{"formula": "Al4PAs2Sb", "sg": "Pmm2", "xc": "MS1", "enthalpy of formation [eV/atom]": -0.53}
{"formula": "AlGaSeTe2", "sg": "Cmc2_1, #36", "xc": "HSE06+D3(BJ)", "enthalpy of formation [eV/atom]": -0.56}
{"formula": "CrInLi2O4", "sg": "C2/m, #12", "xc": "DFT-PBEsol", "enthalpy of formation [eV/atom]": -1.85}
{"formula": "CoSiY", "sg": "P4/nmm, #129", "xc": "revTPSS", "remark": "doubtful: it includes the strain energy of another functional's geometry", "enthalpy of formation [eV/atom]": -0.81}
{"formula": "N5Nb3V2", "sg": "P-6m2, #187", "xc": "DFT (LDA)", "remark": "doubtful: it includes the strain energy of another functional's geometry", "enthalpy of formation [eV/atom]": -1.52}
{"formula": "AgCa2Sn", "sg": "Fm-3m, #225", "xc": "DFT-HSE06", "enthalpy of formation [eV/atom]": -0.53}
{"formula": "Ge3TaTi2", "sg": "Pmmm, #47", "xc": "r²SCAN-L", "enthalpy of formation [eV/atom]": -0.19}
{"formula": "CsBeAs", "sg": "C2/m", "xc": "PET-MAD-S 1.6 (machine-learned potential)", "enthalpy of formation [eV/atom]": -0.57}